When IrPd2NiGe2(001) surface (space group P-4m2) (film thickness 12.7 Å) is calculated with r2SCAN, the D(E) averaged from about 0.2 eV below to about 0.2 eV above E_F is 0.429 states/eV per atom.